First-principles data

Fe2Co4Pd3Pt3 (space group Cm) | SevenNet-l3i5 (machine-learned potential) (remark: doubtful) | formation energy referenced to the P3m1 phases of FeCo₂Pd₃ and FeCo₂Pt₃: -32.51 meV/atom